DFT results

HSE06 on r2SCAN geometries run on amorphous In-Ga oxide (In:Ga = 3:1), Ga atom (with a share of the trapped electrons; neighbours O at 1.88, 1.92 and 1.96 Å; nearest metal In at 2.78 Å; 1.61 Å from the defect) at an O vacancy (charge 0; the missing O was bonded to 2 In and 1 Ga; nearest metals Ga at 1.6 Å, In at 2.0 Å, In at 2.6 Å, In at 2.9 Å and In at 3.7 Å) (remark: such values missed their lab check; a learned potential made the glass) finished: ⁷¹Ga C_Q = -22.8 MHz, asymmetry parameter η of the electric field gradient tensor = 0.49